Computed values

Task: estimate the hybrid DFT (HSE06) result for AgNiInF6 in P-31c.
Answer: electronic dielectric constant 2.31, index of refraction 1.52, n$_{max}$ − n$_{min}$ 0.047, sub-gap reflectivity R 0.043 and α$_{el}$ 9.46 Å³ per formula unit